Computed values

r²SCAN run on TaCo3 (P63/mmc), (0001) surface finished: surface energy = 2.66 J/m2
r2SCAN+rVV10 run on CaHgF₄(100) slab (P4/mmm, no. 123) finished: surface energy = 0.69 J/m2
PBEsol run on ScTa₃C₃(010) slab (Cmcm, no. 63) finished: surface energy = 1.98 J/m2
r²SCAN run on LiCu₂PS₄(120) slab (Pmn2₁, no. 31) finished: surface energy = 0.29 J/m2
r2SCAN+rVV10 run on BaAuInS₃(131) slab (Cmcm, no. 63) finished: surface energy = 0.40 J/m2
r²SCAN run on Ca₇Bi₂TeI₆(21̄1̄2) slab (P3̄1m, no. 162) finished: surface energy = 0.26 J/m2
r²SCAN run on Ba₃HfNb₄O₁₅(111) slab (P4bm, no. 100) finished: surface energy = 1.03 J/m2
r²SCAN run on α-niobium(IV) oxide(100) slab finished: surface energy = 1.03 J/m2
r²SCAN run on Li₂PrBO₄(102) slab (I4̄2m, no. 121) finished: surface energy = 1.01 J/m2
r2SCAN+rVV10 run on GdBi₁₇Te₁₇Se₁₈S(112̄) slab (Cm, no. 8) finished: surface energy = 0.38 J/m2
r²SCAN run on Hf₂TiSi₂(201) slab (P4/mbm, no. 127) finished: surface energy = 2.08 J/m2
r²SCAN run on Co4Sc3Cr2V3O16 (P21), (010) surface finished: surface energy = 1.32 J/m2
r²SCAN run on CsThAu₂Sb₂(0001) slab (P6₃/mmc, no. 194) finished: surface energy = 0.34 J/m2
r²SCAN run on Ba₆IrGa₂(101̄0) slab (P6̄2m, no. 189) finished: surface energy = 0.36 J/m2
r2SCAN+rVV10 run on Ru₂GaP(100) slab (P2₁, no. 4) finished: surface energy = 2.10 J/m2
r²SCAN run on LiCu15InB15S32 (P1), (1-10) surface (remark: may be polar) finished: surface energy = 0.34 J/m2
r²SCAN run on YCo3GeB (P6/mmm), (0001) surface finished: surface energy = 1.89 J/m2
r2SCAN+rVV10 run on Rh₃Ga₄(100) slab (P4/mmm, no. 123), another cut of the same face finished: surface energy = 1.54 J/m2
r²SCAN run on K₃Na₃Be₄Zn₂P₆(112̄) slab (C2/m, no. 12) finished: surface energy = 0.64 J/m2
r2SCAN+rVV10 run on 3R-molybdenum sulfoselenide(0001) slab finished: surface energy = 0.21 J/m2
r²SCAN run on trigonal strontium digermanide(011̄1) slab finished: surface energy = 0.60 J/m2
r²SCAN run on Ti2Os4AlSb (P4/mmm), (103) surface finished: surface energy = 2.84 J/m2
r²SCAN run on ThCr2Si2-type BaPd₂As₂(112) slab finished: surface energy = 0.57 J/m2
r²SCAN run on LaMnTi2O6 (P42/nmc), (001) surface finished: surface energy = 1.27 J/m2
r²SCAN run on La₄GeS₂(130) slab (Cmcm, no. 63) finished: surface energy = 0.74 J/m2
r2SCAN+rVV10 run on MgAlSbTe (Pmn21), (010) surface finished: surface energy = 0.44 J/m2
r²SCAN run on MnAg₃In₂(011̄2) slab (P3̄m1, no. 164) finished: surface energy = 0.72 J/m2
r2SCAN+rVV10 run on RhPdBi₂(112̄0) slab (P3̄m1, no. 164) finished: surface energy = 1.07 J/m2
r²SCAN run on Cu6Zn7Al4Se16 (I-43m), (210) surface (remark: perhaps lowered by a distortion) finished: surface energy = 0.59 J/m2
r²SCAN run on Zr₄W₅Mo₃(022̄1) slab (R3̄m, no. 166) finished: surface energy = 3.10 J/m2
r²SCAN run on NiAl₆TiO₁₂(12̄1) slab (P1̄, no. 2) finished: surface energy = 1.81 J/m2
PBEsol run on NaNbO3 (R3c), (02-21) surface finished: surface energy = 0.97 J/m2